Within DFT-PBEsol, TiWCoAg (Pm, no. 6) is found to have an average nearest-neighbor distance around Ag (CN = 9) of 2.775 angstrom.